First-principles data

We ran PBEsol on (Y, W) co-doped monoclinic ZrO2 (P21/c) with 12.5% Y and 6.25% W on the cation sites (0 GPa, Zr26Y4W2O64 quasirandom supercell, single configuration) (remark: not checked against measurements) and found that its energy relative to the polar Pca21 phase is -46.2 meV per formula unit.

When the recoil ejection of SiBr from the surface of p(2×2)-reconstructed Si(100) slab (initially adsorbate-free, tilted dimers) with HBr added at an areal density of 0.8 nm⁻² (one run with SiBr recoiling as a unit at an initial 17.86 eV along the outward normal, bound to the surface by 3 Si–Si bonds, its Si starting 2.09 Å below the uppermost atom, 1.18 nm² supercell at 0 K) is calculated with r2SCAN molecular dynamics, the gain in potential energy (at 9.28 fs) is 0.90 eV, the gain in potential energy (at 18.97 fs) is 2.60 eV, the gain in potential energy (at 28.92 fs) is 4.15 eV, the gain in potential energy (at 39.22 fs) is 5.31 eV, the gain in potential energy (at 51.72 fs) is 6.31 eV and the gain in potential energy (at 62.96 fs) is 7.19 eV.

We ran ωB97X-D3(BJ) on the bimolecular gas-phase addition step H2S + MoO2Cl2 → MoO(OH)(SH)Cl2 and found that its H-S distance (broken bond, in the product) is 2.67 Å, its H-S Mayer bond order (broken bond, in the product) is 0.00, its Mo-S distance (new bond in the product) is 2.37 Å, its Mo-S Mayer bond order (new bond in the product) is 1.09, its H-O distance (new bond in the product) is 0.97 Å and its H-O Mayer bond order (new bond in the product) is 0.94.

When AbC/AbC-stacked SnSSe over PtSe2 (S, Sn and Se planes from the bottom up) (sites labeled bottom to top, uppercase for anions and lowercase for cations, strained to the same lattice parameter) is calculated with r2SCAN+rVV10 (remark: not checked against measurements), the interlayer spacing between the facing atomic planes is 2.955 Å, the electrostatic potential step (vacuum above minus below) is 345.4 mV, the interlayer shear mode of rigid layers is 17.9 cm-1, the interlayer breathing mode of rigid layers is 24.6 cm-1 and the electron transfer from the lower layer to the upper is -0.19 ×10¹² cm⁻².

We ran r2SCAN on beryllium (Be) (P63/mmc, No. 194) (under (0001)[2-1-10] shear, all other stress components relaxed) and found that its distance between the Be-Be neighbours that the load stretches most (at 0% shear strain) is 2.212 Å, its distance between the Be-Be neighbours that the load stretches most (at 1.4% shear strain) is 2.225 Å, its distance between the Be-Be neighbours that the load stretches most (at 3.5% shear strain) is 2.247 Å, its distance between the Be-Be neighbours that the load stretches most (at 7% shear strain) is 2.288 Å, its distance between the Be-Be neighbours that the load stretches most (at 10.5% shear strain) is 2.333 Å and its distance between the Be-Be neighbours that the load stretches most (at 14% shear strain) is 2.381 Å.

We ran HSE06 on the Pt_C defect in carbon (C) (Fd-3m, No. 227) (charge -2, spin 1, about C3v symmetry, nucleus: Pt with 7 C at 1.89 to 2.52 Å, part of the defect and with the most spin) (remark: transition-metal guests' couplings missed their lab check; the ground state is unsure; much of the isotropic part may be the PAW potential's error; the orbital term is left out, and may be large) and found that its isotropic ¹⁹⁵Pt hyperfine coupling a is -449 MHz.

When the Al_i defect in zinc-blende indium monophosphide (q = +2, S = 1/2, n_def = 1 × 10²⁰ cm⁻³, T = 300 K, RTA solution, no scattering by free electrons or holes) is calculated with HSE06 (partly with r2SCAN force constants) + T-matrix and Boltzmann transport (remark: the same calculation in r2SCAN missed its lab check on dopants that give free carriers; the defect's scattering is probably a little low; leaves out scattering by the defect's spin or reorientation), the phonon frequency (below which 50% of the heat is carried) is 1.2 THz and the phonon mean free path (below which 50% of the heat is carried) is 780 nm.

When the Cd_Sn defect in rutile tin(IV) oxide (P42/mnm, No. 136) (charge -1, spin 1/2, about C2h symmetry, nucleus: Sn with 6 O at 1.99 to 2.08 Å, 2.04 Å from the atom with the most spin, mean of 2 alike) is calculated with HSE06 (remark: the isotropic part lacks core polarization), the isotropic ¹¹⁹Sn hyperfine coupling a is 163 MHz and the axial ¹¹⁹Sn hyperfine coupling b (A∥ = a + 2b) is 1.04 MHz.

We ran ωB97M-V//ωB97X-D3(BJ) on the gas-phase ligand exchange Mo((CH3)3CN)2Cl2 + Si2H6 → MoH((CH3)3CN)2Cl + SiH3SiH2Cl (remark: not checked against measurements) and found that its reaction enthalpy at 298 K is 32.4 kJ/mol, its Gibbs energy of reaction at 100 °C and 1 bar is 23.2 kJ/mol, its Gibbs energy of reaction at 200 °C and 1 bar is 20.7 kJ/mol, its Gibbs energy of reaction at 300 °C and 1 bar is 18.2 kJ/mol and its Gibbs energy of reaction at 400 °C and 1 bar is 15.6 kJ/mol.

We ran DD-PBE0 on HSE06 geometries on a nearest-neighbor N_P–S_P pair in zinc-blende gallium monophosphide (F-43m, No. 216) (charge 0, spin 1/2, about Cs symmetry, nucleus: S with 4 Ga at 2.40 to 2.59 Å, part of the defect, 2.59 Å from the atom with the most spin) (remark: this charge is never the stable one; the isotropic part lacks core polarization) and found that its isotropic ³³S hyperfine coupling a is 78.0 MHz and its axial ³³S hyperfine coupling b (A∥ = a + 2b) is 2.19 MHz.

We ran RPBE on r2SCAN geometries on Cu diffusing by the vacancy mechanism in tantalum(III) nitride (TaN) (P-62m, No. 189) (Ta sublattice, paired with V_Ta, rich limits at the elemental references or the onset of spontaneous vacancy formation, other compounds not considered) (remark: the same calculation in r2SCAN missed its lab check; may not be converged with the cell's size; diffusion in real samples may be far faster) and found that its activation energy of diffusion with equilibrium vacancies (Ta-rich) is 5.73 eV and its activation energy of diffusion with equilibrium vacancies (N-rich) is 3.76 eV.

We ran r2SCAN on an O atom (bonded to 3 Ga; 3.57 Å from the defect) at interstitial H (charge -1; as a hydroxyl; nearest metals Ga at 2.5 Å, Zn at 2.5 Å, Ga at 2.6 Å, Ga at 2.7 Å and Ga at 2.9 Å) in gallium zinc oxide (amorphous, 5 Ga per 1 Zn) (remark: not checked against measurements; a learned potential made the glass; metals trap two of the electrons; without the cell's charged background, about 0.2 eV higher per unit of positive charge; with the core hole its sign may differ) and found that its initial-state O 1s binding-energy shift (relative to its element's mean in the defect-free film) is 0.32 eV and its initial-state O 1s binding-energy shift (relative to the same atom without the defect) is -0.06 eV.

When a nearest-neighbor Sr_Hf–Ta_Hf pair in monoclinic hafnium(IV) oxide (P21/c, No. 14) (charge 0, spin 1/2, about C1 symmetry, nucleus: Ta with 7 O at 1.86 to 2.23 Å, part of the defect, 3.87 Å from the atom with the most spin) is calculated with DD-PBE0 on HSE06 geometries (remark: transition-metal guests' couplings missed their lab check; the isotropic part lacks core polarization), the axial ¹⁸¹Ta hyperfine coupling b (A∥ = a + 2b) is 0.11 MHz.

When an F atom (in F5W; bonded to W, and to 2 La of the surface) of the adsorbed product of the step O-H* + WF6 → O-WF5* + HF on hydroxyl-terminated hexagonal La2O3(0001) with a surface OH density of 10.0 nm⁻² (adsorbate coverage of 0.83 per nm²) is calculated with r2SCAN on r2SCAN+rVV10 geometries (remark: one of several forms of this termination; the surface is metastable, as it has a lower form; the product may have lower forms; a little less sure, as it converged slowly), the Bader charge of F (with the core hole, counting its charge) is -0.04 e and the adsorbate's gain of Bader electrons with the core hole (which overstates the charge transfer) is 0.20.

When CH3CC on Ru/Si-terminated CsCl-type RuSi(110) precovered with 14.4 Si atoms per square nanometre (0.97 nm² of surface per periodic cell) is calculated with rev-vdW-DF2, the net Bader charge on the adsorbate is -3.06 e, the work function change on adsorption is -0.22 eV and the highest harmonic wavenumber of the adsorbate is 2985 cm-1.

When a nearest-neighbor Ga_Mg–V_Mg pair in rock-salt magnesium monoxide (charge +2, spin 3/2, about C2v symmetry, nucleus: Mg with 6 O at 2.03 to 2.20 Å, 4.78 Å from the atom with the most spin, mean of 2 alike) is calculated with HSE06 (remark: the isotropic part lacks core polarization), the isotropic ²⁵Mg hyperfine coupling a is 1.44 MHz and the axial ²⁵Mg hyperfine coupling b (A∥ = a + 2b) is -0.22 MHz.